Calculated properties

An H atom (neighbours Zn at 1.73 Å (which has 3 O), In at 1.88 Å (5 O); nearest O at 2.55 and 2.67 Å) at an O vacancy with one H 2.3 Å away (charge -1; as H on metal; the missing O was bonded to 1 Ga and 3 Zn; the metals nearest to the vacant site are Ga at 1.5 Å, Zn at 1.7 Å, Zn at 1.7 Å, Zn at 2.6 Å and In at 3.4 Å) in amorphous In-Ga-Zn oxide (In:Ga:Zn = 1:3:6) was studied in HSE06 on r2SCAN geometries (remark: such values missed their lab check, which had only other elements; a learned potential made the glass; metals trap two of the electrons, and in HSE06 such forms are almost never as stable as charge +1), where its ²H QCC (C_Q) equals 0.065 MHz and its EFG asymmetry parameter η equals 0.10.